{"compound": "La2Te", "space_group": "I4/mmm", "method": "r2SCAN+rVV10", "density [g/cm³]": 7.07, "cohesive energy [eV/atom]": 4.89, "states at Fermi level [per eV per atom]": 0.879}
{"compound": "ThSiSe", "space_group": "I4/mmm", "method": "DFT-r2SCAN", "density [g/cm³]": 7.92, "energy above competing phases [meV/atom]": -22, "cohesive energy [eV/atom]": 5.73, "states at Fermi level [per eV per atom]": 0.13, "measured": "ThSiSe (tetragonal, P4/nmm): density = 7.96 g/cm³ (directly measured density)"}
{"compound": "BaZnSb₂", "space_group": "I4/mmm", "method": "DFT-PBE", "density [g/cm³]": 6.04, "energy above competing phases [meV/atom]": 6, "cohesive energy [eV/atom]": 2.71, "states at Fermi level [per eV per atom]": 0.18, "measured": "density = 6.12 g/cm³ (SrZnBi2 type, single crystal, X-ray density, X-ray diffraction)"}
{"compound": "CsSr2Cl5", "space_group": "Imm2", "method": "r2SCAN+rVV10", "density [g/cm³]": 2.99, "energy above competing phases [meV/atom]": 73, "cohesive energy [eV/atom]": 4.14}
{"compound": "Rb₄KMnS₄", "space_group": "C2/c", "method": "DFT-PBE", "density [g/cm³]": 2.64, "cohesive energy [eV/atom]": 3.00}
{"compound": "U5SiSb3", "space_group": "P63/mcm", "method": "DFT-PBE", "density [g/cm³]": 11.97, "energy above competing phases [meV/atom]": 46, "cohesive energy [eV/atom]": 5.11, "states at Fermi level [per eV per atom]": 3.16}
{"compound": "RbSr₂Br₅", "space_group": "I4/mcm", "method": "r2SCAN+rVV10", "density [g/cm³]": 4.27, "energy above competing phases [meV/atom]": 26, "cohesive energy [eV/atom]": 3.84, "measured": "RbSr2Br5 (P21/c): density = 4.18 g/cm³ (single crystal, Eu-doped)"}
{"compound": "RbMnCl4", "space_group": "P-1", "method": "r2SCAN+U+rVV10", "density [g/cm³]": 2.88, "energy above competing phases [meV/atom]": 46}
{"compound": "LiH₂AsO₄", "space_group": "P4₂cm", "method": "r2SCAN+rVV10", "density [g/cm³]": 2.91, "energy above competing phases [meV/atom]": 54, "cohesive energy [eV/atom]": 4.05}
{"compound": "RbLaTc2O6", "space_group": "Pmma", "method": "DFT-r2SCAN", "density [g/cm³]": 6.79, "energy above competing phases [meV/atom]": -51, "cohesive energy [eV/atom]": 5.72}
{"compound": "Lu₇Cr₅O₁₈", "space_group": "P2₁/m", "method": "r2SCAN+U", "density [g/cm³]": 8.89, "energy above competing phases [meV/atom]": 43}
{"compound": "RuVO₄", "space_group": "I4₁md", "method": "r2SCAN+U", "density [g/cm³]": 5.85, "states at Fermi level [per eV per atom]": 0.236}
{"compound": "KScP2O6", "space_group": "P63/mmc", "method": "DFT-r2SCAN", "density [g/cm³]": 2.83, "energy above competing phases [meV/atom]": 58, "cohesive energy [eV/atom]": 5.62}
{"compound": "LiAgSe", "space_group": "P-43m", "method": "DFT-r2SCAN", "density [g/cm³]": 5.43, "cohesive energy [eV/atom]": 3.09}
{"compound": "TlLuTeSe", "space_group": "R3m", "method": "r2SCAN+rVV10", "density [g/cm³]": 8.03, "cohesive energy [eV/atom]": 4.35}
{"compound": "B2 TiRh", "method": "DFT-PBE", "density [g/cm³]": 8.33, "energy above competing phases [meV/atom]": 26, "cohesive energy [eV/atom]": 6.23, "states at Fermi level [per eV per atom]": 1.48, "measured": "TiRh (phase not stated): density = 8.31 g/cm³"}
{"compound": "Ac2CrH6", "space_group": "Fm-3m", "method": "DFT-r2SCAN", "density [g/cm³]": 7.48, "energy above competing phases [meV/atom]": 154, "cohesive energy [eV/atom]": 3.17}
{"compound": "YMnNi", "space_group": "C2/m", "method": "DFT-r2SCAN", "density [g/cm³]": 6.01, "cohesive energy [eV/atom]": 4.27, "states at Fermi level [per eV per atom]": 0.71}
{"compound": "BaIn₂SiS₆", "space_group": "Cc", "method": "r2SCAN+rVV10", "density [g/cm³]": 3.81, "energy above competing phases [meV/atom]": 47, "cohesive energy [eV/atom]": 4.21}
{"compound": "K₃(B₂H₇)(B₁₂H₁₂)", "space_group": "P1", "system": "spin polarization neglected", "method": "DFT-r2SCAN", "density [g/cm³]": 1.24, "cohesive energy [eV/atom]": 4.07}
{"compound": "tolovkite (IrSbS)", "space_group": "P213", "method": "r2SCAN+rVV10", "density [g/cm³]": 10.37, "energy above competing phases [meV/atom]": -119, "cohesive energy [eV/atom]": 5.09, "measured": "density = 10.5 g/cm³ (tolovkite, calculated from X-ray cell)"}
{"compound": "KAl₂S₂I₃", "space_group": "P-1", "system": "spin polarization neglected", "method": "DFT-PBE", "density [g/cm³]": 2.41, "cohesive energy [eV/atom]": 3.27}
{"compound": "Ni3V2S6", "space_group": "C2/m", "method": "DFT-r2SCAN", "density [g/cm³]": 4.57, "energy above competing phases [meV/atom]": 32, "cohesive energy [eV/atom]": 4.52}
{"compound": "CaMn₂P₂", "space_group": "P-3m1", "method": "DFT-r2SCAN", "density [g/cm³]": 3.60, "energy above competing phases [meV/atom]": -143, "cohesive energy [eV/atom]": 4.05}